Calculated properties

The (10-11) surface of Mg3Ni2In2 (R-3m) (t_film = 11.5 Å) was studied in rev-vdW-DF2 (remark: doubtful: it includes the strain energy of another functional's geometry), where its surface energy equals 1.00 J/m2. The (11-20) surface of CoPt (R3m) (t_film = 6.7 Å) was studied in PBEsol, where its surface energy equals 2.33 J/m2. Zr2CoNiBi2 (P-4m2) was studied in vdW-DF3-opt2, where its volume equals 19.8 Å³/atom. A sheet of ScGeTe3 (P21/m) (1 layer) was studied in TM (remark: doubtful: it includes the strain energy of another functional's geometry), where its formation energy equals -0.58 eV/atom.